Calculated properties

r²SCAN on r²SCAN+rVV10 geometries run on hydroxylated α-Al₂O₃ (0001) facet with bridge-bonded OH at a surface concentration of 15.3/nm², surface O atom (bonded to 2 Al, and to W of the adsorbate; level with the adsorbate-free surface's top heavy atom) beside the adsorbed product of the step O-H* + O-WCl4* → (O)2WCl3* + HCl (earlier: WCl5 binds at O-H and loses Cl as HCl), surface concentration Γ = 0.73 nm⁻² (remark: the product may have lower forms) finished: net Bader charge of the oxygen atom in the ground state = -1.34 e, Bader atomic charge q(O) in the core-hole final state, hole charge counted = -0.84 e
r²SCAN on r²SCAN+rVV10 geometries run on bare monoclinic-phase ZrO₂ (1̄11) substrate, O atom (bonded to C, and to Zr of the surface; O-C 1.19 Å, O-surface Zr 2.37 Å) of intact adsorbed CoCp(CO)2, surface concentration Γ = 0.75 nm⁻² (remark: less sure, as electrons probably drifted into a level that the hole pulls down) finished: Bader atomic charge q(O) in the core-hole final state, hole charge counted = -0.77 e, adsorbate's uptake of Bader electrons in response to core ionisation (overstates the charge transfer) = 0.22
r²SCAN on r²SCAN+rVV10 geometries run on hydroxylated m-HfO₂(1̄11) surface with terminal OH, bridging OH and H₂O coverages of 2.3, 2.3 and 2.3 nm⁻², O atom (in C9H21O3Ti; bonded to C and Ti; one of 2 alike) of the adsorbed product of the step O-H* + Ti(OiPr)4 → O-Ti(OiPr)3* + iPrOH, surface concentration Γ = 0.76 nm⁻² (remark: the product may have lower forms) finished: net Bader charge of the oxygen atom in the ground state = -1.11 e, Bader atomic charge q(O) in the core-hole final state, hole charge counted = -0.69 e, adsorbate's uptake of Bader electrons in response to core ionisation (overstates the charge transfer) = 0.22, spread of the O 1s initial-state shifts across like atoms (highest minus lowest) = 0.07 eV
r2SCAN meta-GGA run on hexagonal lanthanum oxide in P3̄m1, O vacancy adjacent to Zr on the La site (V_O–Zr_La), charge +3, on the O site with 4 La at 2.37 to 2.45 Å, atom: O with 1 Zr at 2.17 Å and 4 La at 2.65 to 2.83 Å, 2.2 Å from the defect finished: net Bader charge on O in the ground state = -1.41 e, Δq_Bader(O) relative to the pristine bulk = 0.03 e